A neutral Al vacancy (V_Al) (12-fold site) in AgGa4Al3 (space group P-1) (32-atom cell) was studied in HSE06, where its near-Fermi-level density of states (DOS, window half-width ≈ 0.4 eV) equals 0.336 states/eV per atom.

Within rVV10, a neutral Te vacancy (Vac_Te) (site 2 of 3) in W2V2S5Te3 (space group P3m1) (36-atom cell) is found to have an average outward displacement of the defect's nearest neighbors of -0.198 Å and a greatest distance moved by any host atom of 0.231 Å.

Ni replacing Pt (Ni_Pt) (site 2 of 4) in CaY3Pt8 (space group P3m1) (1 in 24) was studied in HSE06, where its substitution energy E_sub equals 0.94 eV.

Within r²SCAN+SOC, vanadium replacing Hf in HfTi3Al2 (space group P-3m1) (1 in 6) (remark: doubtful: it includes the strain energy of another functional's geometry) is found to have a substitution energy E_sub of 0.57 eV.

P replacing Se (P_Se) (next to 2 Sc and 4 Y) in YScSe2 (space group P4/mmm) (1 in 16) was studied in LDA, where its near-Fermi-level density of states (DOS, window half-width ≈ 0.4 eV) equals 0.601 states/eV per atom.

Within PBEsol, a (101) slab of ScZrSe (about 10 Å thick (on the ordered crystal's own axes), with Y for the outermost Sc) is found to have a workfunction of 3.26 eV.

Within rev-vdW-DF2, the (11-20) surface of CaHgBr2 (space group R-3m) (10.4 Å film) (remark: doubtful: the result may owe much to the strain of another method's geometry) is found to have a conduction band minimum below the vacuum level of 2.69 eV.

A (110) slab of Hf5NbRh4 (space group P4/mmm) (9.3 Å film) was studied in PBEsol, where its surface energy γ equals 1.92 J/m^2.

Within TM, NdSBr (space group P21/c) is found to have a maximum atom-resolved spin moment of 2.829 μ_B.

Within r²SCAN, Mg replacing Li (Mg_Li) in LiBa2RuO6 (space group R-3m) (1 in 4) is found to have a unit-cell edge length a of 5.721 Å, a unit cell dimension c of 28.09 Å, an average distance from the dopant site to its 6 nearest neighbors of 2.066 Å and a lattice volume change on a per-atom basis of 0.819 %.

FeCoPt2 (space group I4/mmm) was studied in BEEF-vdW, where its computed band-gap energy equals 0.00 eV.

Within r²SCAN, Pb5S3SeTe (space group Imm2) is found to have a computed band-gap energy of 0.53 eV.